compound & space group & system & method & remark & result \\
\hline
the reaction Rh(CH2CHCH2)2* + O* → Rh(CH2CHCH2)* + CH2CHCH2O* on Rh(111) & - & - & harmonic transition-state theory on RPBE//rev-vdW-DF2 & only an estimate, as no saddle converged & 200 °C forward rate constant per site at unit coverages, log10(k/s⁻¹) -1.0; 300 °C forward rate constant per site at unit coverages, log10(k/s⁻¹) 1.4; 400 °C forward rate constant per site at unit coverages, log10(k/s⁻¹) 3.1; log10 of the reverse rate constant in s⁻¹ at 300 °C, per site at unit coverages 4.1 \\
gas-phase ligand exchange WH2Cp2 + AlCl3 → WHCp2Cl + AlHCl2 & - & - & ωB97M-V//ωB97X-D3(BJ) & - & κ_Eck at 100 °C for the highest-lying TS 1; κ_Eck at 200 °C for the highest-lying TS 1; κ_Eck at 300 °C for the highest-lying TS 1; κ_Eck at 400 °C for the highest-lying TS 1 \\
InGaZnO4 with an amorphous structure & - & O atom (bonded to 2 Ga and 2 Zn; 3.41 Å from the defect) at an O vacancy holding two H (charge 0; as two H on metals; the missing O was bonded to 2 Ga and 1 Zn; nearest metals Ga at 1.9 Å, Zn at 2.1 Å, Ga at 2.5 Å, Ga at 3.1 Å and Zn at 3.4 Å) & LAK on r2SCAN geometries & such values missed their lab check; a learned potential made the glass & nuclear quadrupole coupling constant C_Q of ¹⁷O 3.20 MHz \\
cyclo[CH2CH2CH2CH2CH2CH2CH2CH2] adsorbed on Ru(0001) & - & - & rev-vdW-DF2 & - & maximum C–C bond distance in the adsorbate 1.54 angstrom \\
excess Be atom in non-crystalline Al2O3 & - & Fermi level at the middle of the band gap & DD-PBE0 on r2SCAN geometries & not checked against measurements; a learned potential made the glass & equilibrium charge state 2 e \\
F interstitial in amorphous Ga-Zn-O (Ga:Zn = 1:2) & - & fluoride site at q = -1, bond lengths F–Ga 1.95 Å, F–Zn 2.32 and 2.35 Å, Fermi level at the CBM, relative to ½F2 & HISS & a learned potential made the glass; not checked against measurements; one site in one model & E^f (q = -1) -3.61 eV \\
3C-SiC (space group F-43m) doped with 3.0×10²¹ cm⁻³ N occupying 6.25% of the C sites & - & periodic neutral impurities, r2SCAN lattice of the undoped host, spin-orbit coupling neglected & r2SCAN & not checked against measurements & change in energy on doping of the lowest level arising from the conduction band edge splitting -0.319 eV; spectral weight (split conduction band edge, lowest level) 32 %; doping-induced shift of the second-lowest level of the split conduction band edge -0.008 eV; unfolded spectral weight of the second-lowest component of the split conduction band minimum 67 % \\
the gas-phase reaction SbEt3 + NH3 → SbEt2(NH2) + C2H6 & - & - & ωB97M(2)//PBE0-D3(BJ) & not checked against measurements & enthalpy of reaction at 298 K -16.4 kJ/mol \\
sapphire (Al2O3) & - & substitutional copper impurity at the aluminum site, charge +1, spin 1/2, about C1 symmetry, nucleus: Al with 6 O at 1.84 to 1.96 Å, 2.81 Å from the atom with the most spin & HSE06 & - & ²⁷Al quadrupolar coupling constant -1.91 MHz; electric field gradient asymmetry parameter 0.76; net unpaired spin inside the atomic Voronoi polyhedron -0.002 electrons; s-orbital spin population in the atom's PAW sphere -0.001 electrons; l = 1 component of the spin population in the atom's PAW sphere -0.001 electrons; d-projected spin magnetization within the atom's PAW sphere -0.001 electrons \\
4H-SiC & P6_3mc & boron–oxygen complex (B_C–O_i), 4H polytype, charge 0, spin 1/2, on the hexagonal site of C, about Cs symmetry, nucleus: C with 4 Si at 1.88 to 1.91 Å, 2.92 Å from the atom with the most spin & DD-PBE0 on HSE06 geometries & this charge is never the stable one & A_iso(¹³C) 86.9 MHz; ¹³C anisotropic hyperfine parameter b (A∥ = a + 2b) 9.84 MHz; net unpaired spin inside the atomic Voronoi polyhedron 0.110 electrons \\
H⁻ production by DEA to gas-phase SiHFClI with SiFClI as the neutral fragment & - & - & ωB97M-V//ωB97X-D3(BJ) & not checked against measurements & thermodynamic energy threshold E_thr at 0 K 3.11 eV \\
Pca21-phase ZrO2 doped with 3.12% Al and 3.12% Gd (cation-site basis) and containing 1.56% compensating O vacancies (O-site basis) & - & fully relaxed, single Zr30AlGdO63 SQS & PBEsol & not checked against measurements & average ion-clamped dielectric constant ε∞ 5.38 \\